crystal	space group	case	method	workfunction [eV]
Ba4Zr2Nb10O17F2	I4/mmm	(001) surface	DFT-r2SCAN	2.65
Rh2TiSn	I4/mmm	(111) surface	DFT-PBEsol	4.34
Fe1 Ge3 Ru1(112) surface	P-4c2	-	DFT-r2SCAN	4.61
Cu2Al3	P-3m1	(01-11) surface	DFT-r2SCAN	4.23
Ru10 Si3 Sn2 Ti5(42-1) surface	C2/m	-	r2SCAN+rVV10	4.48
TaCoB	Pnma	(101) surface	DFT-r2SCAN	3.91
Pt3 Te8(10-10) surface	R-3	-	DFT-r2SCAN	4.63
Al2 Mg1 Pt2(02-21) surface	P-3m1	-	DFT-r2SCAN	3.95
Mo1 Zn12(110) surface	Im-3	-	DFT-r2SCAN	4.06
Al1 W3(221) surface	Pm-3n	-	DFT-r2SCAN	4.28
Be1 Si1 Zr1(11-24) surface	P63/mmc	-	DFT-r2SCAN	4.19
Pt2NiAl	I4/mmm	(114) surface	r2SCAN+rVV10	4.81